Formula  Space group  Method  Result
K2AuIn  Cmcm, #63  r²SCAN  density 4.41 g/cm³; energy above competing phases 70 meV/atom; cohesive energy 2.10 eV/atom; states at Fermi level 0.57 per eV per atom
potassium ferrite (KFeO2)  Ima2, #46  r2SCAN+U  largest altermagnetic splitting 0.29 eV; mean altermagnetic splitting 0.047 eV; lead of the best altermagnetic order over the best other 81.5 meV per magnetic atom
LiCo4O8  F-43m, #216  r²SCAN  largest atomic moment 0.49 μB; magnetisation 0.28 T; size of the spin polarisation at Fermi level 100 %; lead of parallel spins over the best other order 17 meV per magnetic atom
Na3TcO4  Pmn21  r²SCAN  magnetic moment 0.00 μB per atom